Task: estimate the r2SCAN+rVV10 result for Ni12GaTe20Br3 [P-3m1].
Answer: net magnetic moment μ 0.00 μB per atom

Q: What does r2SCAN+rVV10 give for Ba5La3Sb6 [P21]?
A: The net magnetic moment μ is 0.00 μB per atom.

Task: estimate the r2SCAN result for AsPd$_8$S$_7$ [#1].
Answer: net magnetic moment μ 0.00 μB per atom

Task: estimate the r2SCAN+U result for Sm$_6$WMo$_5$O$_{18}$ (samarium tungsten molybdenum oxide) [#4] (remark: 4f moments left out).
Answer: net magnetic moment μ 0.00 μB per atom

Task: estimate the r2SCAN result for the Sc-Ir-Ga compound Sc$_5$Ir$_4$Ga [#65].
Answer: net magnetic moment μ 0.00 μB per atom

Q: What does r2SCAN+rVV10 give for As$_2$GeO$_7$ [#1]?
A: The net magnetic moment μ is 0.00 μB per atom.

Q: What does r2SCAN+rVV10 give for AsIrSe [#29]?
A: The net magnetic moment μ is 0.00 μB per atom.

Q: What does HSE06 give for In$_3$Al$_5$O$_{12}$ (indium aluminum oxide) [#230]?
A: The net magnetic moment μ is 0.00 μB per atom.

Q: What does r2SCAN give for Ba$_3$Bi$_4$K$_5$O$_{24}$Zr$_4$ [#215]?
A: The net magnetic moment μ is 0.00 μB per atom.

Task: estimate the r2SCAN result for GeIr$_2$SiSn$_4$ [#4].
Answer: net magnetic moment μ 0.00 μB per atom

Task: estimate the r2SCAN result for the Ti-Nb-Re-Hg compound TiNbReHg [#129].
Answer: net magnetic moment μ 0.00 μB per atom

Q: What does r2SCAN+U give for Ni$_3$CoO$_4$ (nickel cobalt oxide) [#166]?
A: The net magnetic moment μ is 0.12 μB per atom.

Task: estimate the r2SCAN result for Co$_5$Fe$_3$Li$_3$Si$_8$Ta$_5$V$_3$ [#160].
Answer: net magnetic moment μ 0.00 μB per atom

Q: What does r2SCAN+rVV10 give for HfNiGe (hafnium nickel germanide) [#62]?
A: The net magnetic moment μ is 0.00 μB per atom.

Task: estimate the r2SCAN result for Ga$_2$S$_3$ (gallium sulfide) [#36].
Answer: net magnetic moment μ 0.00 μB per atom

Task: estimate the r2SCAN result for Y$_3$GaN$_2$ (yttrium gallium nitride) [#194].
Answer: net magnetic moment μ 0.00 μB per atom

Q: What does r2SCAN give for PaTi30C31 [R-3]?
A: The net magnetic moment μ is 0.00 μB per atom.

Q: What does r2SCAN give for Ti$_4$NiGa$_{10}$Ge (titanium nickel gallium germanide) [#139]?
A: The net magnetic moment μ is 0.00 μB per atom.

Q: What does r2SCAN give for Re3N [P63/mmc]?
A: The net magnetic moment μ is 0.00 μB per atom.

Q: What does r2SCAN give for GeLi$_8$O$_6$ [#185]?
A: The net magnetic moment μ is 0.00 μB per atom.

Task: estimate the r2SCAN+U result for V$_2$O$_5$ (vanadium oxide) [#82].
Answer: net magnetic moment μ 0.00 μB per atom

Q: What does r2SCAN give for HfC$_3$ (hafnium carbide) [#147]?
A: The net magnetic moment μ is 0.00 μB per atom.

Task: estimate the r2SCANh result for CHf$_{23}$N$_{16}$O$_{23}$U [#6].
Answer: net magnetic moment μ 0.00 μB per atom

Task: estimate the r2SCAN result for RbNdS$_2$ (rubidium neodymium sulfide) [#166] (remark: 4f moments left out).
Answer: net magnetic moment μ 0.00 μB per atom